At the r2SCAN on r2SCAN+rVV10 geometries level, a surface O atom (bonded to H and Si, and to B of the adsorbate; donating an H bond to O; 0.2 Å below the adsorbate-free surface's top heavy atom) beside intact adsorbed BF3 on SiO2 (amorphous, 4.1 surface OH per nm²) (coverage 0.69 per nm²) (remark: one small patch, and a learned potential made the glass; the surface is metastable, as it has a lower form; at best metastable, as a reacted form is lower) shows an initial-state Bader charge of O (no core hole) of -1.54 e and a Bader charge on O in the core-hole state, including the charge of the hole of -0.89 e.